DFT results

According to r2SCAN+rVV10, a (102)-oriented AgHg₂AlTe₄ surface (I-4, no. 82) has a surface energy of 0.3 J/m².
According to r2SCAN+rVV10, a (10-11)-oriented NbBe₂ surface (P6₃/mmc, no. 194) has a surface energy of 2.9 J/m².
At the DFT-r2SCAN level, the (10-3) surface of Sc4Pd2In5 (P2/m) shows a surface energy of 1.2 J/m².
At the r2SCAN+rVV10 level, the (010) surface of YInTe3 (Ama2) shows a surface energy of 0.1 J/m².
According to r2SCAN+rVV10, a (100)-oriented Na₂InBi₅ surface (I4/mmm, no. 139) has a surface energy of 0.4 J/m².
At the r2SCAN+rVV10 level, a (010)-oriented CsDyZnTe₃ surface (Cmcm, no. 63) shows a surface energy of 0.3 J/m².
According to DFT-r2SCAN, a (100)-oriented orthorhombic terbium manganite surface has a surface energy of 1.2 J/m².
According to DFT-r2SCAN, a (111)-oriented FeSi-type manganese monosilicide surface has a surface energy of 2.1 J/m².
According to DFT-r2SCAN, a (101)-oriented TcCo₂Ga₄ surface (P4/mmm, no. 123) has a surface energy of 1.7 J/m².
At the DFT-r2SCAN level, a (111)-oriented KNa₂GaO₃ surface (Pnma, no. 62) shows a surface energy of 0.7 J/m².
At the DFT-r2SCAN level, the (110) surface of BaLaMgRuO6 (F-43m) (remark: may be polar) shows a surface energy of 2.6 J/m².
At the r2SCAN+rVV10 level, a (100)-oriented Er₂ZnGe₄ surface (Amm2, no. 38) shows a surface energy of 0.9 J/m².
According to DFT-r2SCAN, a (113)-oriented WNi₆Al surface (P4/mmm, no. 123) (non-spin-polarized) has a surface energy of 2.4 J/m².
According to r2SCAN+rVV10, the (001) surface of Ag2HgSnTe3S (Cm) (remark: may be polar) has a surface energy of 0.7 J/m².
According to DFT-r2SCAN, a (111)-oriented IrPtB surface (Fdd2, no. 43) has a surface energy of 1.9 J/m².
At the r2SCAN+rVV10 level, the (001) surface of Ba6BiP3 (P21/m) (remark: may be polar) shows a surface energy of 0.6 J/m².
At the DFT-r2SCAN level, a (121)-oriented Ag₂GeTeS₂ surface (Imm2, no. 44) shows a surface energy of 0.3 J/m².
According to r2SCAN+rVV10, the (105) surface of CsLiZnS2 (I-4m2) has a surface energy of 0.5 J/m².
According to DFT-r2SCAN, a (100)-oriented Ra₃TiTa₄O₁₅ surface (Pc, no. 7) has a surface energy of 0.9 J/m².
At the DFT-r2SCAN level, a (100)-oriented MgRh₂S₄ surface (Fd-3m, no. 227) (alternative slab cut) (remark: may be polar) shows a surface energy of 1.1 J/m².
At the DFT-r2SCAN level, the (101) surface of scheelite-type BaMoO4 (I41/a) shows a surface energy of 0.5 J/m².
According to DFT-r2SCAN, a (105)-oriented Fe₃Pd₈ surface (I4/mmm, no. 139) has a surface energy of 1.8 J/m².
At the DFT-r2SCAN level, a (211)-oriented Ba₂Cu₃Sn₅ surface (Ibam, no. 72) shows a surface energy of 0.7 J/m².
At the DFT-r2SCAN level, a (01-15)-oriented Ba₃CaO₄ surface (R-3c, no. 167) (remark: perhaps lowered by a distortion) shows a surface energy of 0.3 J/m².
According to DFT-r2SCAN, a (001)-oriented MnFe₂Ge₃ surface (Cmmm, no. 65) has a surface energy of 1.3 J/m².
At the DFT-r2SCAN level, the (100) surface of Ba2NdAlO5 (P21) shows a surface energy of 1.0 J/m².
According to DFT-r2SCAN, a (102)-oriented V₂SiO₅ surface (I4₁/amd, no. 141) (remark: may be polar) has a surface energy of 1.7 J/m².
According to DFT-r2SCAN, a (100)-oriented Y₁₁Ag₄In₉ surface (Cmmm, no. 65) has a surface energy of 1.2 J/m².
At the r2SCAN+rVV10 level, a (111)-oriented Y₃NbO surface (Pm-3m, no. 221) shows a surface energy of 1.4 J/m².
At the DFT-r2SCAN level, a (001)-oriented SrTi₂As₂O surface (P4/mmm, no. 123) shows a surface energy of 0.6 J/m².
According to r2SCAN+rVV10, the (0001) surface of LaAgZnAs2 (P3m1) (remark: may be polar) has a surface energy of 0.8 J/m².
According to r2SCAN+rVV10, the (001) surface of PbY2Te4 (P2/m) has a surface energy of 0.3 J/m².